An O atom (bonded to 3 Ga; 2.62 Å from the defect) at interstitial H (charge +1; as a hydroxyl; nearest metals Ga at 2.3 Å, Ga at 2.4 Å, Zn at 2.4 Å, Ga at 2.7 Å and Ga at 2.8 Å) in amorphous GaZnO_x (Ga/Zn = 5/1) was studied in LAK on r2SCAN geometries (remark: such values missed their lab check; a learned potential made the glass), where its ¹⁷O quadrupole coupling constant (C_Q) equals 4.08 MHz.
An O atom (bonded to 3 In and 1 Ga at 2.02 to 2.29 Å) in a-InGaZnO4 (defect-free, quenched sample 4) was studied in HSE06 on r2SCAN geometries (remark: such values missed their lab check; a learned potential made the glass), where its ¹⁷O quadrupole coupling constant (C_Q) equals -1.52 MHz.
Within r2SCAN with semicore states, an O atom (bonded to 3 Ga at 1.86 to 1.92 Å) (the 2nd highest in coupling of 3 such) in amorphous GaZnO_x (Ga/Zn = 2/1) (defect-free, quenched sample 1) (remark: such values missed their lab check; a learned potential made the glass) is found to have a ¹⁷O quadrupole coupling constant (C_Q) of 6.12 MHz.
Within DFT (r2SCAN), an O atom (bonded to 2 In, 1 Ga and 1 Zn; to 1 In, 1 Ga and 2 Zn without the defect; 4.00 Å from the defect) at interstitial H (charge -1; as a hydroxyl; nearest metals Zn at 2.4 Å, Zn at 2.5 Å, Zn at 2.5 Å, Ga at 2.7 Å and In at 2.8 Å) in amorphous mixed oxide of indium, gallium and zinc in the atomic proportions 5:1:6 (remark: such values missed their lab check; a learned potential made the glass; it may ionize in a larger cell; metals trap two of the electrons, and in HSE06 such forms are almost never as stable as charge +1; includes a lasting rearrangement of the glass; the sign means little, as η is near 1) is found to have a ¹⁷O quadrupole coupling constant (C_Q) of 3.40 MHz and an asymmetry parameter η of the electric field gradient tensor of 0.93.
An O atom (bonded to 2 In and 2 Ga; to 2 In and 1 Ga without the defect; 2.65 Å from the defect) at interstitial H (charge -1; as H on metal; nearest metals In at 1.9 Å, In at 2.3 Å, In at 2.7 Å, In at 3.2 Å and Ga at 3.4 Å) in amorphous In-Ga oxide (In:Ga = 1:1) was studied in DFT (r2SCAN) (remark: such values missed their lab check; a learned potential made the glass; usually not the lowest form at this charge), where its ¹⁷O quadrupole coupling constant (C_Q) equals -1.99 MHz and its asymmetry parameter η of the electric field gradient tensor equals 0.62.
An O atom (bonded to 1 In and 2 Ga; 2.66 Å from the defect) at interstitial H (charge +1; as a hydroxyl; nearest metals In at 2.3 Å, Ga at 2.6 Å, In at 2.6 Å, In at 2.7 Å and Ga at 2.9 Å) in amorphous mixed oxide of indium, gallium and zinc in the atomic proportions 2:2:1 was studied in LAK on r2SCAN geometries (remark: such values missed their lab check; a learned potential made the glass), where its ¹⁷O quadrupole coupling constant (C_Q) equals 4.75 MHz.
An O atom (bonded to 1 In, 1 Ga and 1 Zn at 1.83 to 2.07 Å) in amorphous mixed oxide of indium, gallium and zinc in the atomic proportions 2:1:1 (defect-free, quenched sample 6) was studied in r2SCAN with semicore states (remark: such values missed their lab check; a learned potential made the glass), where its ¹⁷O quadrupole coupling constant (C_Q) equals 4.14 MHz.
An O atom (bonded to 4 In; 3.81 Å from the defect) at an O vacancy holding one H (charge +1; as H on metal; the missing O was bonded to 4 In; nearest metals In at 2.1 Å, In at 2.2 Å, In at 2.3 Å, In at 2.6 Å and In at 3.5 Å) in amorphous In-Ga-Zn oxide (In:Ga:Zn = 10:1:1) was studied in DFT (r2SCAN) (remark: such values missed their lab check; a learned potential made the glass), where its ¹⁷O quadrupole coupling constant (C_Q) equals 2.95 MHz and its asymmetry parameter η of the electric field gradient tensor equals 0.32.
Within DFT (r2SCAN), an O atom (bonded to 3 Ga at 1.88 to 1.98 Å) in amorphous Ga2O3 (defect-free, quenched sample 4) (remark: such values missed their lab check; a learned potential made the glass) is found to have a ¹⁷O quadrupole coupling constant (C_Q) of 6.71 MHz and an asymmetry parameter η of the electric field gradient tensor of 0.23.
Within DFT (r2SCAN), an O atom (bonded to 2 In and 1 Ga; 3.05 Å from the defect) at an O vacancy (charge 0; the missing O was bonded to 3 In and 1 Ga; nearest metals Ga at 1.4 Å, In at 1.8 Å, In at 2.3 Å, In at 2.9 Å and Ga at 3.7 Å) in amorphous mixed oxide of indium, gallium and zinc in the atomic proportions 3:2:1 (remark: such values missed their lab check; a learned potential made the glass; the structure isn't a minimum in HSE06) is found to have a ¹⁷O quadrupole coupling constant (C_Q) of 4.46 MHz and an asymmetry parameter η of the electric field gradient tensor of 0.16.
An O atom (bonded to 2 In, 1 Ga and 1 Zn at 1.95 to 2.28 Å) in amorphous mixed oxide of indium, gallium and zinc in the atomic proportions 1:2:1 (defect-free, quenched sample 4) was studied in DFT (r2SCAN) (remark: such values missed their lab check; a learned potential made the glass), where its ¹⁷O quadrupole coupling constant (C_Q) equals 2.47 MHz and its asymmetry parameter η of the electric field gradient tensor equals 0.49.
Within HSE06 on r2SCAN geometries, an O atom (bonded to 2 Ga and 1 Zn at 1.85 to 1.98 Å) in amorphous mixed oxide of indium, gallium and zinc in the atomic proportions 1:3:2 (defect-free, quenched sample 3) (remark: such values missed their lab check; a learned potential made the glass) is found to have a ¹⁷O quadrupole coupling constant (C_Q) of 5.16 MHz.
Within DFT (r2SCAN), an O atom (bonded to 4 In; 3.17 Å from the defect) at an O vacancy holding one H (charge +1; as H on metal; the missing O was bonded to 3 In; nearest metals In at 2.0 Å, In at 2.2 Å, In at 2.5 Å, In at 3.2 Å and In at 3.7 Å) in a-In2O3 (remark: such values missed their lab check; a learned potential made the glass) is found to have a ¹⁷O quadrupole coupling constant (C_Q) of -3.46 MHz and an asymmetry parameter η of the electric field gradient tensor of 0.61.
Within HSE06 on r2SCAN geometries, an O atom (bonded to 1 Ga and 3 Zn; 3.46 Å from the defect) at interstitial H (charge -1; as H on metal; nearest metals Zn at 1.6 Å, Zn at 2.7 Å, Zn at 2.8 Å, Zn at 3.0 Å and Zn at 3.2 Å) in amorphous Ga-Zn oxide (Ga:Zn = 1:5) (remark: such values missed their lab check; a learned potential made the glass; usually not the lowest form at this charge; includes a lasting rearrangement of the glass) is found to have a ¹⁷O quadrupole coupling constant (C_Q) of -3.40 MHz.
Within HSE06 on r2SCAN geometries, an O atom (bonded to 2 In and 2 Zn; 3.39 Å from the defect) at interstitial H (charge -1; as H on metal; nearest metals Zn at 1.7 Å, In at 2.1 Å, Ga at 2.2 Å, In at 3.2 Å and In at 3.7 Å) in amorphous mixed oxide of indium, gallium and zinc in the atomic proportions 4:1:1 (remark: such values missed their lab check; a learned potential made the glass; usually not the lowest form at this charge; includes a lasting rearrangement of the glass) is found to have a ¹⁷O quadrupole coupling constant (C_Q) of -1.28 MHz.
An O atom (bonded to 3 In and 1 Zn; 3.34 Å from the defect) at an O vacancy (charge +2; the missing O was bonded to 1 In and 2 Ga; nearest metals Ga at 2.2 Å, In at 2.3 Å, Ga at 2.4 Å, Ga at 3.4 Å and Zn at 3.5 Å) in amorphous mixed oxide of indium, gallium and zinc in the atomic proportions 2:3:1 was studied in LAK on r2SCAN geometries (remark: such values missed their lab check; a learned potential made the glass), where its ¹⁷O quadrupole coupling constant (C_Q) equals 1.33 MHz.
An O atom (bonded to 2 In and 1 Ga at 1.82 to 2.15 Å) in amorphous mixed oxide of indium, gallium and zinc in the atomic proportions 4:2:3 (defect-free, quenched sample 4) was studied in HSE06 on r2SCAN geometries (remark: such values missed their lab check; a learned potential made the glass), where its ¹⁷O quadrupole coupling constant (C_Q) equals 4.74 MHz.
An O atom (bonded to 1 In, 1 Ga and 1 Zn at 1.82 to 2.10 Å) in amorphous In-Ga-Zn oxide (In:Ga:Zn = 1:1:2) (defect-free, quenched sample 2) was studied in r2SCAN with semicore states (remark: such values missed their lab check; a learned potential made the glass), where its ¹⁷O quadrupole coupling constant (C_Q) equals 4.74 MHz.
Within r2SCAN with semicore states, an O atom (bonded to 1 In and 3 Zn at 1.98 to 2.16 Å) in amorphous In-Ga-Zn oxide (In:Ga:Zn = 5:1:3) (defect-free, quenched sample 1) (remark: such values missed their lab check; a learned potential made the glass; the sign means little, as η is near 1) is found to have a ¹⁷O quadrupole coupling constant (C_Q) of 1.78 MHz.
An O atom (bonded to 1 In, 1 Ga and 2 Zn; 2.96 Å from the defect) at an O vacancy (charge 0; the missing O was bonded to 1 In and 3 Zn; nearest metals Zn at 1.5 Å, Zn at 1.6 Å, In at 2.0 Å, Zn at 3.1 Å and Ga at 3.6 Å) in amorphous mixed oxide of indium, gallium and zinc in the atomic proportions 2:1:2 was studied in HSE06 on r2SCAN geometries (remark: such values missed their lab check; a learned potential made the glass), where its ¹⁷O quadrupole coupling constant (C_Q) equals -2.34 MHz.
An O atom (bonded to 3 In and 1 Zn at 2.06 to 2.43 Å) in amorphous In-Ga-Zn oxide (In:Ga:Zn = 2:1:3) (defect-free, quenched sample 1) was studied in r2SCAN with semicore states (remark: such values missed their lab check; a learned potential made the glass), where its ¹⁷O quadrupole coupling constant (C_Q) equals 5.19 MHz.
Within LAK on r2SCAN geometries, an O atom (bonded to 2 In and 1 Ga; 1.65 Å from the defect) at interstitial H (charge -1; as a hydroxyl; nearest metals In at 2.6 Å, In at 2.6 Å, In at 2.7 Å, Ga at 2.8 Å and Ga at 2.9 Å) in amorphous In-Ga oxide (In:Ga = 3:1) (remark: such values missed their lab check; a learned potential made the glass; it may ionize in a larger cell; metals trap two of the electrons, and in HSE06 such forms are almost never as stable as charge +1) is found to have a ¹⁷O quadrupole coupling constant (C_Q) of 3.17 MHz.
An O atom (bonded to 1 Ga and 3 Zn; 3.70 Å from the defect) at interstitial H (charge -1; as a hydroxyl; nearest metals Ga at 2.4 Å, Zn at 2.5 Å, Zn at 2.6 Å, Ga at 2.8 Å and Ga at 3.0 Å) in amorphous mixed oxide of indium, gallium and zinc in the atomic proportions 1:1:4 was studied in LAK on r2SCAN geometries (remark: such values missed their lab check; a learned potential made the glass; it may ionize in a larger cell; metals trap two of the electrons, and in HSE06 such forms are almost never as stable as charge +1), where its ¹⁷O quadrupole coupling constant (C_Q) equals -2.78 MHz.
Within r2SCAN with semicore states, an O atom (bonded to 1 In, 1 Ga and 1 Zn at 1.80 to 2.05 Å) in amorphous mixed oxide of indium, gallium and zinc in the atomic proportions 3:1:2 (defect-free, quenched sample 5) (remark: such values missed their lab check; a learned potential made the glass) is found to have a ¹⁷O quadrupole coupling constant (C_Q) of 5.39 MHz.